a single Ru adatom on one layer of pseudomorphic Ni on Co(0001) / transition-state theory on RPBE (remark: not checked against measurements; the added element's arrangement is assumed; only a scale, as the barrier is under 3 kT) / site-to-site jump frequency per path along the easiest direction at 250 °C: 1.6e+11 s⁻¹ / site-to-site jump frequency per path along the easiest direction at 400 °C: 2.9e+11 s⁻¹
OH-terminated amorphous TiO2 (4.1 OH nm⁻²), tetrakis(dimethylamido)titanium adsorbed on a full inhibitor layer of aniline (bound by aniline + OH* → C6H6N* + H2O; 2.7 per nm²), less one molecule per cell,, 1.46 nm² surface unit cell / optB88-vdW//r2SCAN+rVV10 (remark: not checked against measurements; one patch of a glass that a learned potential made) / adsorption energy for molecular (undissociated) adsorption, negative if favorable: -1.72 eV
(210) CoSi surface [P2_13, no. 198], outer planes as cut: CoSi/CoSi/CoSi/Si at depths of 0.0/1.4/1.6/1.7 Å / RPBE//rev-vdW-DF2 (remark: not checked against measurements) / surface energy σ: 2.4 J m-2
Ta2N [P-31m], Ni migration by the vacancy mechanism, on Ta's site, paired with a vacancy of Ta, rich limits set by the pure elements or spontaneous vacancies, ignoring other compounds / PBEsol on r2SCAN geometries (remark: the same calculation in r2SCAN missed its lab check; diffusion in real samples may be far faster) / activation energy of diffusion with equilibrium vacancies, Ta-rich: 5.67 eV / activation energy of diffusion with equilibrium vacancies, N-rich: 4.08 eV